Computed values

compound, space group, experimental value, method, remark, result
TiFeCo4Si2, R-3m, -, r²SCAN, -, volume 11.3 Å³ per atom
zirconium germanate, I4_1/a, -, PBE, -, theoretical band gap 3.80 eV
Ti2VMnAs2, P-4m2, -, r²SCAN, -, largest atomic moment 2.86 μB; magnetisation 0.00 T; size of the spin polarisation at Fermi level 0.0 %; lead of parallel spins over the best other order -12 meV per magnetic atom
NiScO3, C2/m, -, r2SCAN+U, -, formation energy -2.29 eV per atom
BaHgO2, P6_3/mmc, -, HSE06, -, theoretical band gap 4.01 eV
SmZn3N3, R3m, -, r²SCAN, 4f levels left out, theoretical band gap 0.89 eV
cupric oxide, P4_2/mmc, CuO (C2/c): formation enthalpy = -0.808 eV/atom (298 K), r2SCAN+rVV10, -, formation energy -0.79 eV per atom
Cs2MnBr2Cl4, I4/mmm, -, r2SCAN+U+rVV10, -, volume 29.9 Å³ per atom
Li2LaGaS4, I-42m, -, r²SCAN, -, formation energy -1.65 eV per atom
Cs3Rb2Ca2Cl9, I4/mmm, -, r2SCAN+rVV10, -, density 2.86 g/cm³; energy above competing phases 36 meV/atom; cohesive energy 3.77 eV/atom
antiperovskite Co3ZnC, -, -, r²SCAN, -, density 8.17 g/cm³
Na3Mn2OsO6, C2/m, -, r2SCAN+U, the magnetic order is undecided, largest atomic moment 4.19 μB; magnetisation 0.00 T; lead of parallel spins over the best other order -61 meV per magnetic atom
NaMgMn2Se4, I-4, -, r²SCAN, -, density 3.68 g/cm³; energy above competing phases 105 meV/atom; cohesive energy 3.43 eV/atom; states at Fermi level 0.52 per eV per atom
KBiP2O7, P2_1/c, -, r²SCAN, -, density 4.11 g/cm³; energy above competing phases 8 meV/atom; cohesive energy 4.95 eV/atom
CeNi3Cd2, R3m, -, r²SCAN, the magnetic order is undecided, largest atomic moment 0.09 μB; magnetisation 0.00 T; size of the spin polarisation at Fermi level 11 %; lead of parallel spins over the best other order 0.1 meV per magnetic atom
P4S3Br2, C2, -, r2SCAN+D4, -, theoretical least direct gap 2.44 eV